Computed values

A neutral chromium monovacancy (4-fold site) in RbCrCl₃ (No. 2) (calculated in a cell of 30 atoms) was studied in HISS (remark: not the ground state; doubtful), where its calculated widest gap in the density of states around E_F equals 3.039 eV.

An indium dopant on a cadmium site (site 2 of 6) in Cd₃ZnS₃Te (No. 1) (site fraction 1/12) was studied in HSE06, where its calculated widest gap in the density of states around E_F equals 1.397 eV and its calculated energy gap between occupied and unoccupied states equals 0.000 eV.

Within HSE06, a neutral Sb-on-In antisite (site 4 of 5) in In5P4Sb (Cm) (30-atom cell) is found to have a calculated widest gap in the density of states around E_F of 0.571 eV and a calculated energy gap between occupied and unoccupied states of 0.571 eV.

BaGe2 (Pnma) was studied in HSE06, where its calculated widest gap in the density of states around E_F equals 1.110 eV and its calculated energy gap between occupied and unoccupied states equals 1.110 eV. In the lab, it shows a band gap of 1.0 eV (orthorhombic).

Within r2SCANh, a rhenium dopant on a ruthenium site in NaLa₂RuO₆ (No. 14) (site fraction 1/4) (remark: not the ground state; doubtful) is found to have a calculated widest gap in the density of states around E_F of 0.843 eV.

Within r2SCAN+D3(BJ)-ATM, Zn₂Sn₂PAs₃ (No. 5) is found to have a calculated widest gap in the density of states around E_F of 0.594 eV and a calculated energy gap between occupied and unoccupied states of 0.594 eV.

Within HSEsol, a neutral selenium monovacancy in a sheet of Hf₂SnSe₆ (calculated in a cell of 36 atoms) is found to have a calculated widest gap in the density of states around E_F of 1.042 eV and a calculated energy gap between occupied and unoccupied states of 1.042 eV.

Within GW (G₀W₀@r2SCAN), cadmium carbodiimide (No. 166) is found to have a calculated widest gap in the density of states around E_F of 3.893 eV and a calculated energy gap between occupied and unoccupied states of 3.893 eV.

A neutral gallium monovacancy (site 1 of 3) in InGa₃AlN₅ (No. 160) (calculated in a cell of 40 atoms) was studied in HSE06, where its calculated widest gap in the density of states around E_F equals 1.282 eV, its calculated energy gap between occupied and unoccupied states equals 1.282 eV, its net spin magnetic moment per cell equals 3 Bohr magnetons and its largest atomic spin magnetic moment equals 0.679 Bohr magnetons.

Within vdW-DF3-opt1, CdInPS (No. 160) is found to have a calculated widest gap in the density of states around E_F of 0.550 eV and a calculated energy gap between occupied and unoccupied states of 0.550 eV.

Within HSE06, La substituting for Y in perovskite YGaO3 (Pnma) (1 in 8) is found to have a calculated widest gap in the density of states around E_F of 5.714 eV and a calculated energy gap between occupied and unoccupied states of 5.714 eV.

Within TASK, Ca2SnGeSe4 (P2/m) is found to have a calculated widest gap in the density of states around E_F of 1.800 eV and a calculated energy gap between occupied and unoccupied states of 1.800 eV.

A neutral silicon-on-tin antisite defect (site 1 of 2) in SnSi₆ (No. 8) (calculated in a cell of 42 atoms) was studied in HSE06, where its calculated widest gap in the density of states around E_F equals 0.472 eV and its calculated energy gap between occupied and unoccupied states equals 0.472 eV.

Within HSE06, a silicon dopant on a gallium site (site 2 of 3) in Ga₅Al₃Sb₈ (No. 8) (10% Si-doped) is found to have a calculated widest gap in the density of states around E_F of 0.666 eV and a calculated energy gap between occupied and unoccupied states of 0.000 eV.

Within r2SCAN0, a rhenium dopant on a silicon site in HP3-silicon(IV) sulfide (site fraction 1/8) (remark: doubtful) is found to have a calculated widest gap in the density of states around E_F of 2.661 eV.

Within PBEsol, a titanium dopant on an indium site (6-fold site) in MgCdIn₄O₈ (No. 12) (site fraction 1/8) is found to have a calculated widest gap in the density of states around E_F of 0.593 eV and a calculated energy gap between occupied and unoccupied states of 0.000 eV.